Simulation summary

| formula | space group | case | functional | remark | result | observed |
|---|---|---|---|---|---|---|
| SnAl2ZnO6 | P-3m1, No. 164 | +2.4% equibiaxial strain in (0001) | PBE0 | - | theoretical energy gap 1.07 eV | - |
| CuHg2AlSe4 | I-42m | - | MACE-MPA-0 (machine-learned potential) | - | enthalpy of formation -0.41 eV atom⁻¹ | - |
| VCo | Pm-3m | - | PBEsol | - | electronic density of states near the Fermi level (within about 0.2 eV) 1.087 states/eV per atom; mean magnitude of the group velocity on the Fermi surface 2.610 10⁵ m/s; spin polarization near E_F 66.07 %; largest on-site spin moment 1.179 μB | - |
| SnPb2MgTe4 | P2/m, No. 10 | - | LDA | - | volume 30.6 Å³ per atom | - |
| Ag2TeBr6 | R-3 | - | rVV10 | - | enthalpy of formation -0.61 eV atom⁻¹ | - |
| Cr2MnS4 | P-1, No. 2 | - | HSEsol | doubtful | magnetization M 0.00 μB/atom | Cr2MnS4 (spinel, Fd-3m): saturation moment per atom = 0.171 μB (canted Yafet-Kittel spin structure) |
| LaGe | Pnma, No. 62 | using the ZrGe cell parameters | r2SCAN+SOC | - | electronic density of states near the Fermi level (within about 0.2 eV) 0.734 states/eV per atom | - |
| TlAsTe2 | R3m, No. 160 | - | PBEsol | - | minimum optical phonon frequency ω_min at the Γ point (imaginary modes negative) 46.92 1/cm | - |
| Fe2CrCSn | P4/mmm, No. 123 | - | HSE06 | - | theoretical energy gap 0.00 eV | - |
| Ni2CaSrC2 | Fmmm, No. 69 | - | v2-sregTM | - | electronic density of states near the Fermi level (within about 0.4 eV) 0.439 states/eV per atom | - |
| 1T-MnSe2 | P-3m1, No. 164 | +0.75% equibiaxial strain in (0001) | PBEsol+DMFT | - | theoretical energy gap 0.00 eV | - |
| Zr3P4 | I-43d, No. 220 | - | r²SCAN | - | minimum optical phonon frequency ω_min at the Γ point (imaginary modes negative) 113.3 1/cm | - |